First-principles data

AlInCu2SeS3 (P1); r2SCAN meta-GGA; density 4.49 g/cm³; energy above competing phases 25 meV/atom; cohesive energy 3.91 eV/atom
Ir3Mo (P63/mmc); r2SCAN meta-GGA; density 19.42 g/cm³; energy above competing phases -68 meV/atom; cohesive energy 7.11 eV/atom; states at Fermi level 0.53 per eV per atom
Sb3Se4 (C2/m); r2SCAN+D4; density 5.80 g/cm³; energy above competing phases 97 meV/atom; states at Fermi level 0.18 per eV per atom
quartz (silica) (P3221); r2SCAN meta-GGA; density 2.63 g/cm³; energy above competing phases -390 meV/atom; cohesive energy 6.47 eV/atom [measured: density = 2.65 g/cm³ (β-quartz (low-temperature form, trigonal), 293 K), cohesive energy = 446 kcal/mol (quartz, 298 K)]
Cu2BaSe3 (P21/m); r2SCAN+rVV10; density 6.02 g/cm³; energy above competing phases 50 meV/atom; cohesive energy 3.99 eV/atom; states at Fermi level 0.27 per eV per atom
PdHo2O4 (Cmce); r2SCAN meta-GGA; density 9.19 g/cm³; energy above competing phases 10 meV/atom
Cu4Si (I4/m); r2SCAN meta-GGA; density 8.11 g/cm³; energy above competing phases 32 meV/atom; cohesive energy 4.10 eV/atom; states at Fermi level 0.25 per eV per atom [measured: Cu4Si (phase not stated): density = 7.53 g/cm³]
MnV2Si6 (C222); r2SCAN meta-GGA; density 4.96 g/cm³; energy above competing phases 22 meV/atom; cohesive energy 4.86 eV/atom; states at Fermi level 0.24 per eV per atom
Ga2Sc4O (I4/mmm); r2SCAN+rVV10; density 4.34 g/cm³; energy above competing phases 43 meV/atom; cohesive energy 5.05 eV/atom; states at Fermi level 0.22 per eV per atom
SnZr2Er (Cmcm); r2SCAN meta-GGA; density 7.69 g/cm³; energy above competing phases -6 meV/atom; states at Fermi level 0.42 per eV per atom
AlNi3LiO5 (C2/m); r2SCAN+U; density 5.54 g/cm³; energy above competing phases 25 meV/atom
LuKSe2 (R-3m); r2SCAN meta-GGA; density 5.53 g/cm³; energy above competing phases -168 meV/atom; cohesive energy 4.54 eV/atom
NbTaN (P3m1); r2SCAN meta-GGA; density 11.80 g/cm³; cohesive energy 7.32 eV/atom; states at Fermi level 0.382 per eV per atom
Ta2ZrC2 (P-3m1); r2SCAN meta-GGA; density 11.61 g/cm³; energy above competing phases 106 meV/atom; cohesive energy 8.08 eV/atom; states at Fermi level 0.33 per eV per atom
Ag3BeTe4 (I-42m); r2SCAN meta-GGA; density 6.12 g/cm³; energy above competing phases 112 meV/atom; cohesive energy 2.75 eV/atom; states at Fermi level 0.55 per eV per atom
Cs3RbO8 (I-42m); r2SCAN meta-GGA; density 3.48 g/cm³; energy above competing phases 51 meV/atom; cohesive energy 3.03 eV/atom
Zn2AlAsS2 (P3m1); r2SCAN meta-GGA; density 3.96 g/cm³; energy above competing phases 12 meV/atom; cohesive energy 3.40 eV/atom
ZrIr2Si2 (I4/mmm); r2SCAN meta-GGA; density 11.41 g/cm³; energy above competing phases 17 meV/atom; cohesive energy 6.85 eV/atom; states at Fermi level 0.31 per eV per atom
Sn5Co3Si (C2/m); r2SCAN meta-GGA; density 7.30 g/cm³; energy above competing phases 204 meV/atom; cohesive energy 3.81 eV/atom; states at Fermi level 0.32 per eV per atom
Hf12CdCa7O32 (Cm); r2SCAN meta-GGA; density 6.93 g/cm³; energy above competing phases 67 meV/atom; cohesive energy 7.05 eV/atom
OsSn3Hf12O32 (C2); r2SCAN meta-GGA; density 9.14 g/cm³; energy above competing phases 54 meV/atom; cohesive energy 7.07 eV/atom
rubidium rhodizonate (C2/m); r2SCAN meta-GGA; density 2.88 g/cm³; energy above competing phases 264 meV/atom; cohesive energy 5.60 eV/atom
L12 Pd3Sc, spin-paired calculation; r2SCAN meta-GGA; density 9.64 g/cm³; cohesive energy 4.95 eV/atom; states at Fermi level 0.592 per eV per atom
LiTi2Ir3 (P-3m1); r2SCAN meta-GGA; density 13.50 g/cm³; energy above competing phases -54 meV/atom; cohesive energy 6.26 eV/atom; states at Fermi level 0.09 per eV per atom